Computed values

Compound  Space group  System  Method  Remark  Result
triclinic ordered GeSe₀.₇₅S₀.₂₅  P-1, No. 2  Na interstitial (Naᵢ), an ordered alloy, with the pure elements as reservoirs  r²SCAN+rVV10 with HSE06 band edges  a lower state may be missing; not checked against measurements  formation energy (EF = Eg/2) 0.14 eV; thermodynamically stable charge state at EF = E_VBM + Eg/2 1 e
rhombohedral bismuth telluride  -  W-for-Bi substitution (W_Bi), with the pure elements as reservoirs  rev-vdW-DF2 with HSE06 band edges  not checked against measurements  formation energy (EF = Eg/2) 2.51 eV; thermodynamically stable charge state at EF = E_VBM + Eg/2 0.00 e
triclinic ordered GeSe₀.₂₅S₀.₇₅  P-1, No. 2  Ti-for-Ge substitution (Ti_Ge), an ordered alloy, on the 2i site with 3 S neighbours at a mean 2.44 Å, with the pure elements as reservoirs  rev-vdW-DF2 with HSE06 band edges  not checked against measurements  formation energy (EF = Eg/2) -0.70 eV; thermodynamically stable charge state at EF = E_VBM + Eg/2 0.00 e
In3AlAs4  P-43m  Nb on In's site, an ordered alloy, with the pure elements as reservoirs  rev-vdW-DF2 with HSE06 band edges  not checked against measurements  formation energy (EF = Eg/2) 1.36 eV; thermodynamically stable charge state at EF = E_VBM + Eg/2 1 e
rhombohedral lanthanum aluminate  R-3c, No. 167  Au-for-La substitution (Au_La), with the pure elements as reservoirs  r²SCAN with HSE06 band edges  not checked against measurements  formation energy (EF = Eg/2) 10.08 eV; thermodynamically stable charge state at EF = E_VBM + Eg/2 -2 e
luzonite Ga₀.₇₅Al₀.₂₅As  -  Na-for-Ga substitution (Na_Ga), an ordered alloy, with the pure elements as reservoirs  rev-vdW-DF2 with HSE06 band edges  not checked against measurements  formation energy (EF = Eg/2) 1.96 eV; thermodynamically stable charge state at EF = E_VBM + Eg/2 -2 e
GaAlSb2  P-4m2  Pd on Ga's site, an ordered alloy, with the pure elements as reservoirs  rev-vdW-DF2 with HSE06 band edges  a lower state may be missing; not checked against measurements  formation energy (EF = Eg/2) 1.22 eV; thermodynamically stable charge state at EF = E_VBM + Eg/2 -1 e
rhombohedral YOF  R-3m  Re on Y's site, with the pure elements as reservoirs  r²SCAN with HSE06 band edges  not checked against measurements  formation energy (EF = Eg/2) 8.85 eV; thermodynamically stable charge state at EF = E_VBM + Eg/2 2 e
LiNbO3-type lithium tantalate  -  Mn-for-Ta substitution (Mn_Ta), in the growth that favours it most, with chemical potentials relative to the elements of -4.14 eV for Mn and -8.3 eV for Ta  r²SCAN with HSE06 band edges  not checked against measurements  formation energy (EF = Eg/2) 1.04 eV
cubic ordered Mg₀.₇₅Cd₀.₂₅Te  P-43m, No. 215  C-for-Cd substitution (C_Cd), an ordered alloy, with the pure elements as reservoirs  rev-vdW-DF2 with HSE06 band edges  not checked against measurements  formation energy (EF = Eg/2) 5.49 eV; thermodynamically stable charge state at EF = E_VBM + Eg/2 0.00 e
cubic lanthanum oxide  Ia-3, No. 206  Ag interstitial (Agᵢ), with the pure elements as reservoirs  rev-vdW-DF2 with HSE06 band edges  a lower state may be missing; not checked against measurements  formation energy (EF = Eg/2) 2.39 eV; thermodynamically stable charge state at EF = E_VBM + Eg/2 1 e
stibnite Sb2S3  Pnma  H on S's site, on the 4c site with 3 Sb neighbours at a mean 2.75 Å, with the pure elements as reservoirs  rev-vdW-DF2 with HSE06 band edges  not checked against measurements  formation energy (EF = Eg/2) 1.40 eV; thermodynamically stable charge state at EF = E_VBM + Eg/2 1 e
monoclinic BiSbTe₃  P2/m, No. 10  P interstitial (Pᵢ), an ordered alloy, with the pure elements as reservoirs  HSE06  an unsure finite-size correction; a lower state may be missing; not checked against measurements  formation energy (EF = Eg/2) 1.92 eV; thermodynamically stable charge state at EF = E_VBM + Eg/2 -1 e; formation energy at the VBM for charge state +3 1.08 eV; formation energy at the VBM for charge state -1 2.23 eV
tetragonal ordered In₀.₅Al₀.₅P  P-4m2, No. 115  Ce-for-Al substitution (Ce_Al), with the pure elements as reservoirs  r²SCAN with HSE06 band edges  not checked against measurements  formation energy (EF = Eg/2) 0.08 eV; thermodynamically stable charge state at EF = E_VBM + Eg/2 0.00 e
MgZn7Se8  F-43m  Ga on Mg's site, an ordered alloy, with the pure elements as reservoirs  HSE06  not checked against measurements  formation energy (EF = Eg/2) 1.18 eV; thermodynamically stable charge state at EF = E_VBM + Eg/2 1 e; formation energy at the VBM for charge state +1 -0.07 eV
normal spinel magnesium aluminate  -  vanadium-for-Mg substitution, with the pure elements as reservoirs  HSE06  a hybrid suits this metal reservoir poorly; not checked against measurements  formation energy (EF = Eg/2) 0.66 eV; thermodynamically stable charge state at EF = E_VBM + Eg/2 1 e; formation energy at the VBM for charge state +3 -6.49 eV; formation energy at the VBM for charge state +2 -5.06 eV; formation energy at the VBM for charge state +1 -2.93 eV; formation energy at the VBM for charge state 0 2.15 eV
tetragonal BaTiO3  P4mm  Cd on Ba's site, with the pure elements as reservoirs  r²SCAN with HSE06 band edges  the perfect host is probably unstable at 0 K; not checked against measurements  formation energy (EF = Eg/2) 5.14 eV; thermodynamically stable charge state at EF = E_VBM + Eg/2 0.00 e
ferroelectric LiNbO3  R3c  Se on O's site, with the pure elements as reservoirs  HSE06  not checked against measurements  formation energy (EF = Eg/2) 4.53 eV; thermodynamically stable charge state at EF = E_VBM + Eg/2 2 e; formation energy at the VBM for charge state +4 -5.58 eV; formation energy at the VBM for charge state +2 -0.60 eV; formation energy at the VBM for charge state 0 5.41 eV
β-yttrium fluoride  -  C-for-Y substitution (C_Y), with the pure elements as reservoirs  HSE06  a hybrid suits this metal reservoir poorly; not checked against measurements  formation energy (EF = Eg/2) 15.18 eV; thermodynamically stable charge state at EF = E_VBM + Eg/2 1 e; formation energy at the VBM for charge state +1 10.07 eV; formation energy at the VBM for charge state -1 20.50 eV; formation energy at the VBM for charge state -2 26.79 eV; formation energy at the VBM for charge state -3 33.85 eV
cubic ordered AlSb₀.₇₅As₀.₂₅  P-43m, No. 215  Cu-for-Al substitution (Cu_Al), an ordered alloy, with the pure elements as reservoirs  r²SCAN+rVV10 with HSE06 band edges + a polaron self-interaction correction  not checked against measurements  formation energy (EF = Eg/2) 1.79 eV; thermodynamically stable charge state at EF = E_VBM + Eg/2 -1 e